Computed values

With r2SCAN+rVV10, we obtain for Zn in place of Al at the 180° domain wall on (21-30) in wurtzite AlN (an IDB* with a kink every 2½ cells, whose step moves those kinks, charge -1, one defect per 82 Å² of wall) a shortest bond of Zn (at its best place at the wall) of 1.98 Å, a Bader charge of Zn (at its best place at the wall) of 1.09 e, a shortest bond of Zn (in its preferred domain) of 2.01 Å and a Bader charge of Zn (in its preferred domain) of 1.09 e.